Computed values

| Compound | Space group | Case | Method | Remark | Result |
|---|---|---|---|---|---|
| hafnium silicate | #141 | zinc-for-hafnium substitution, charge -1, spin 1/2, about Cs symmetry, nucleus: Hf with 8 O at 2.08 to 2.30 Å, 2.16 Å from the atom with the most spin | DD-PBE0 on HSE06 geometries | this charge is never the stable one | spin density integrated over the atom's Voronoi cell -0.010 electrons |
| oxygen vacancy with added hydrogen near the interface between HfO$_{2}$ and (001) silicon | - | d = 6.5 Å from interface 1 (upper Si(001)/a-HfO$_{2}$ interface) into amorphous HfO$_{2}$ | DFT-HSE06 | one site in one model; the passivant doesn't stay bonded at the defect; its depth differs with its charge | net spin moment, q = +3 0.00 μB; distance from the H atom to its nearest bonded neighbor, O, in the +3 charge state 0.979 Å; Q(H) from IAO analysis, charge state +3 0.37 e |
| amorphous TiSi2O6 | - | one triplet O2 molecule, at one cell's lowest site, centred 3.11 Å from the nearest atom of the undisturbed glass, closest contact O to O 3.11 Å, at rest | r2SCAN+rVV10 | a learned potential made the glass; the search can miss sites where the gas takes an electron or reacts | molecular Bader charge -0.01 e; molecular spin population as a fraction of that of the isolated molecule 0.99; bond length of the molecule 1.224 Å; max. glass-atom displacement 0.02 Å; strain energy E$_{strain}$ of the host glass 0.00 eV |
| barium-doped Hf$_{0.5}$Zr$_{0.5}$O$_{2}$ in the polar Pca2_1 phase, Ba on 6.25% of cation sites with compensating V_O on 3.12% of O sites | - | lattice-matched to the polar phase's (111) plane under -2% biaxial strain, own minimum-energy orientation, cation disorder from a single Hf$_{15}$Zr$_{15}$Ba$_{2}$O$_{62}$ SQS | DFT-PBEsol | not checked against measurements | pseudocubic short-axis length 5.001 Å; intermediate pseudocubic lattice parameter 5.085 Å; largest of the three pseudocubic cell lengths 5.248 Å |
| Nb in place of one Ir atom 4.6 Å below the stepped Ir(211) surface | - | - | rev-vdW-DF2 | this method missed its lab check on pure metals | formation energy of substitutional Nb on the Ir site (referenced to the elemental solids) -1.85 eV |
| β-Si$_{3}$N$_{4}$(0001) surface with 6.0 OH and 6.0 NH groups per nm² | - | Cl atom (bonded to B; accepting 2 H bonds from O) of intact adsorbed BCl3, 0.67 nm⁻² coverage | r2SCAN+rVV10 | the surface is metastable, as it has a lower form; a bond of the surface opens | length of the Cl–B bond 1.99 Å; shortest H···acceptor distance among hydrogen bonds accepted from O 2.15 Å; height z (z = 0 at the top heavy atom of the adsorbate-free surface) 1.6 Å |
| In dangling bond (back-bonded to two As and one O) near the HfO$_{2}$/In-terminated InAs(001) interface | - | 0.3 Å into the InAs from interface 1, the upper cation-terminated (001) face of InAs against HfO2, total charge 0, reaction: In• + NH3 → In-NH2 + H | r2SCAN+rVV10 | one path at one site in one model; the released atom ends up bonded, not free; not checked against measurements | E$_{TS}$ − E$_{FS}$ 0.86 eV |
| OH-terminated amorphous InGaZnO$_{4}$ (6.9 OH nm⁻²) | - | band of the rock of SiH2 bonded to two O (mixed with the skeletal bend at SiH2 bonded to two O; one mode per cell) at the reacting site after the step O-SiH3* + H2O → O-SiH2(OH)* + H2 (earlier: SiH3(NiPr2) binds at O-H and loses NiPr2 as HNiPr2), 1.2 nm² supercell | r2SCAN+rVV10 | not checked against measurements; one small patch, and a learned potential made the glass; the product may have lower forms | surface-normal component of the infrared intensity per cell 54 km/mol |
| 3C-silicon carbide | - | pair made of an aluminum-for-silicon substitution and carbon on the silicon site, 3C host, defect with charge -1 and Cs point-group symmetry | RPBE at r2SCAN's lattice | - | ⟨d(C–C)⟩ over 4 C neighbors of the defect C 1.665 Å |
| amorphous In-Zn oxide (In:Zn = 1:5) | - | Zn atom (bonded to 4 O; 2.62 Å from the defect) at interstitial H (charge +1; as a hydroxyl; nearest metals Zn at 2.4 Å, Zn at 2.4 Å, Zn at 2.6 Å, Zn at 2.6 Å and In at 2.7 Å) | LAK on r2SCAN geometries | such values missed their lab check; a learned potential made the glass | C_Q(⁶⁷Zn) 17.1 MHz |
| pristine Al(111) slab | - | band of the skeletal bend at CH bonded to two C and Ru (mixed with the bend of CH bonded to two C and Ru; skeletal bend at Ru bonded to four Al and five C; the higher in wavenumber of 2 such; 2 modes per cell) at the reacting site after the step RuCp2 → Ru(C5H5)* + C5H5*, 1.1 nm² supercell | r2SCAN+rVV10 | not checked against measurements; the product may have lower forms | surface-normal component of the infrared intensity per cell 0.0 km/mol |
| amorphous In-Ga-Zn oxide (In:Ga:Zn = 2:1:2) | - | In atom (bonded to 4 O; 2.78 Å from the defect) at interstitial H (charge -1; as H on metal; nearest metals Zn at 1.6 Å, Ga at 1.8 Å, In at 2.8 Å, In at 3.1 Å and In at 3.3 Å) | LAK on r2SCAN geometries | such values missed their lab check, which had only other elements; a learned potential made the glass; usually not the lowest form at this charge | ¹¹⁵In NQCC (C_Q) 184 MHz |
| amorphous phase of In-Ga-Zn-O with 1:3:6 cation stoichiometry | - | 42 Zn atoms, sample 5, generated by quenching, no defect introduced | DFT-r2SCAN | not checked against measurements; a learned potential made the glass | initial-state σ(ΔE$_{B}$) of Zn 1s across atoms 0.24 eV; lowest initial-state Zn 1s core-level shift (CLS) with respect to the mean binding energy -0.50 eV; largest positive deviation of the initial-state Zn 1s core-electron binding energy (CEBE) from its mean over the atoms 0.69 eV |
| N occupying the oxygen site in amorphous 3:1:2 In-Ga-Zn oxide | - | replacing O that had bonds to Zn (1.93 and 2.22 Å) and In (2.17 and 2.26 Å), n-type limit (E$_{F}$ at CBM), ½N$_{2}$ and ½O$_{2}$ reservoirs | HSE06 (relaxed in HSE06) | a learned potential made the glass; not checked against measurements, and a related check on crystals missed; one site in one model; includes a lasting rearrangement of the glass | formation energy in charge state +1 5.22 eV |
| Si$_{28}$B$_{24}$N$_{54}$C$_{8}$H$_{10}$ model of amorphous SiBCN with 8 at.% hydrogen | - | reaction Si-N + CH3OH → Si-OCH3 + H-N of one molecule with one Si-N bond, for one representative 1.79 Å Si–N bond, attacked Si coordinated by 4 N, leaving N by 3 Si, at 114° and 132° to the breaking bond | r2SCAN on r2SCAN+rVV10 geometries | not checked against measurements; the glass is a bond-switching model; this glass's gap and easiest reactions may be those of defects | pre-reactive complex energy relative to the separated reactants (free molecule and empty glass) -0.25 eV |
| ScAl | #221 | platinum-for-aluminum substitution | optB86b-vdW on r2SCAN geometries | not checked against measurements | Pt impurity formation energy, referenced to bulk Pt and bulk Al -1.27 eV |
| aqueous conversion of [In(C6H5N3)2(H2O)4]³⁺ (octahedral, singlet, ligand bound by 2 ring N, protonated at ring N ×2) to [In(C6H5N3)2(H2O)5]³⁺ (pentagonal bipyramidal, singlet, ligand bound by 2 ring N, protonated at ring N ×2) | - | balanced by liquid water; ligand, in any protonation state: benzotriazole | ωB97M-V/SMD//B3LYP-D4 with 12 explicit outer waters and a learned potential's vibrations | not checked against measurements; unsure by about 10 kJ/mol | standard Gibbs energy difference (products − reactants) at 25 °C 31.0 kJ mol⁻¹ |
| Ru(dmbd)(CO)3 adsorbed on Ru(10-15) precovered with 5.9 O per nm² | - | 1.69 nm² cell, dmbd: 2,3-dimethylbutadiene | rev-vdW-DF2 | the search may have missed a lower arrangement of the layer | Bader net charge Q$_{ads}$ -0.96 e; ΔΦ$_{ads}$ -0.84 eV; harmonic ν$_{max}$ of the adsorbate 3109 cm^-1 |
| TiF$_{4}$* + SiCl$_{3}$* → TiF$_{3}$* + SiCl$_{3}$F* on Ti$_{5}$Si$_{3}$(0001) (Si/Ti termination) | - | - | optB88-vdW//rev-vdW-DF2 | this method puts whole depositions too far uphill; the program warned about an electronic state | surface reaction energy ΔE, each adsorbate in its own cell 0.52 eV |
| lone Sb adatom at a step of V(110) whose edge runs along a close-packed row | - | - | transition-state theory on PBEsol | the same calculation in r2SCAN+rVV10 missed its lab check on barriers; only a scale, as the barrier is under 3 kT | terrace hopping rate per path at 250 °C 1.1e+11 s⁻¹; terrace hopping rate per path at 400 °C 1.9e+11 s⁻¹ |
| zinc-blende GaP | F-43m | N on P's site next to a vacancy of P, charge +3 | DFT-r2SCAN | - | Bader charge of one Ga atom 4.6 Å from the defect center 0.74 e; P Bader charge averaged over 4 atoms located 5.0 Å from the center of the defect -0.80 e; Bader charge of one P atom 5.7 Å from the defect center -0.78 e |
| YAG (YAG) | - | silver at an interstitial site | DD-RSH-CAM | a lower state may be missing; the guest may have taken a host atom's site; less sure for a partly filled d or f shell; the host's gap may be too wide; this method missed its lab check | transition level (1+/1−) above E$_{v}$ 6.88 eV; transition level (1+/1−) below E$_{c}$ 1.20 eV |
| SiH$_{4}$* → SiH$_{3}$* + H* on Si-terminated IrSi(011) (b < a < c) with 7.6 Si nm⁻² preadsorbed | - | 1.57 nm² surface supercell | rev-vdW-DF2 | this method missed its lab check on clean surfaces' barriers | E$_{a}$ from the adsorbed reactant 0.23 eV; reverse reaction barrier with respect to separately adsorbed products 1.11 eV; transition-state energy relative to the gas-phase reactant -0.08 eV |
| anatase (titanium dioxide) | - | hafnium hopping between interstitial positions, path: the lowest for long-range travel, charge +4 | DFT-PBEsol | not checked against measurements | activation energy for migration 1.89 eV; activation volume for migration (positive when the barrier increases with pressure) -2.5 Å^3; slope of migration energy vs. tensile biaxial strain in the (001) plane 31 meV/%; lowest (signed) strain coefficient of the migration energy among orientations, under uniaxial tension along [100] -90 meV/%; max. dE_m/dε over orientations (uniaxial stress ∥ [100], tensile ε > 0) 116 meV/% |
| cuprite cuprous oxide | - | scandium-for-copper substitution | r2SCAN with HSE06 band edges | a further charge may be stable | most positive stable charge state 2 e; lowest stable net charge 0.00 e |
| alpha-alumina | #167 | pair made of a silicon-for-aluminum substitution and a zirconium-for-aluminum substitution, minimum-energy configuration at every charge state | DD-r2SCAN | the pair may not be bound; not checked against measurements | lowest principal elastic dipole moment at charge +2 and E$_{F}$ = E$_{v}$ (positive sign: defect expands the lattice) 10.0 eV; middle eigenvalue of the elastic dipole tensor, charge state +2, E$_{F}$ at the valence band maximum (positive for lattice expansion) 10.3 eV; P$_{max}$(q = +2, E$_{F}$ = E$_{VBM}$), largest eigenvalue of the elastic dipole tensor (positive = expansion) 21.6 eV |
| reconstructed a-SiO$_{2}$ surface with F | - | one impact of a neutral 25 eV Ar atom, θ = 0°, impact point 0.1 Å from the uppermost Si atom, impact parameter 0.89 Å to an F at +0.8 Å and 0.10 Å to an Si at −0.4 Å relative to the top, T$_{s}$ = 0 K, depth positive below the highest host atom, negative above | r2SCAN molecular dynamics | one trajectory, not a mean; a learned potential made the glass | instantaneous slab kinetic energy (t = 1.2 fs) 0.00 eV; instantaneous slab kinetic energy (t = 7.1 fs) 0.00 eV; instantaneous slab kinetic energy (t = 13.1 fs) 0.05 eV; instantaneous slab kinetic energy (t = 19.5 fs) 2.36 eV; instantaneous slab kinetic energy (t = 21 fs) 4.04 eV; instantaneous slab kinetic energy (t = 28.3 fs) 11.34 eV |
| Rh(acac)(CO)2 adsorbed on Rh(111) precovered with 15.9 Zn per nm² | - | 1.57 nm² cell, acac: acetylacetonate | rev-vdW-DF2 | - | Bader net charge Q$_{ads}$ -0.13 e; ΔΦ$_{ads}$ -0.45 eV; harmonic ν$_{max}$ of the adsorbate 3108 cm^-1 |
| one Co atom adsorbed on two Ag monolayers grown pseudomorphically on Mo(110) | - | - | transition-state theory on r2SCAN+rVV10 | not checked against measurements; a lower site may have been missed; a lower route may have been missed; probably depends on the cell's size; the added element's arrangement is assumed | single-path hopping rate in the most favorable direction at 25 °C 8.6e+06 s⁻¹; single-path hopping rate in the most favorable direction at 100 °C 1.1e+08 s⁻¹; single-path hopping rate in the most favorable direction at 250 °C 2.2e+09 s⁻¹; single-path hopping rate in the most favorable direction at 400 °C 1.1e+10 s⁻¹ |
| amorphous indium zinc oxide with an atomic In:Zn ratio of 1:2 | - | O atom (neighbours Zn at 1.96 Å (which has 4 O), Zn at 1.98 Å (4 O), In at 2.14 Å (5 O), In at 2.46 Å (5 O); 3.73 Å from the defect) at an O vacancy (charge +2; the missing O was bonded to 5 Zn; nearest metals Zn at 2.0 Å, Zn at 2.1 Å, Zn at 2.1 Å, Zn at 2.5 Å and Zn at 2.5 Å), 1 eV broadening, energies calibrated against the measured ZnO peak | r2SCAN with a full core hole | such values missed their lab check; a learned potential made the glass; includes a lasting rearrangement of the glass | O K-edge absorption onset at a cross section of 0.25 Mb 531.50 eV; O K-edge absorption centroid position in the 528–548 eV window 538.10 eV; energy position of peak 1 of 2 in the O K-edge X-ray absorption near-edge structure 532.9 eV; photon energy of O K-edge absorption peak 2 of 2 538.0 eV |
| Si(100)-(2×1), with one NH2 and one H on each dimer, and every NH2 on the same side of the row | - | band of the wag of NH2 bonded to Si (the higher in wavenumber of 2 such; one mode per cell) at the reacting site after the step N-H* + MoO2Cl2 → N-MoO2Cl* + HCl, 1.2 nm² cell | rev-vdW-DF2 | the product may have lower forms | wave number (harmonic) 626 cm^-1 |
| short-circuited capacitor of tetragonal P4mm PbZr$_{0.5}$Ti$_{0.5}$O$_{3}$(001) with O-terminated IrO$_{2}$(101) electrodes | - | 11 cation planes thick, ending in PbO, ordered alloy, rutile IrO2 strained to fit the film, single domain | TASK on r2SCAN+rVV10 geometries | not checked against measurements; the electrode is strained by up to 5.9%; an interface reacted | electric field in the film perpendicular to the interfaces (positive in the polarisation direction) -2.8 MV/cm |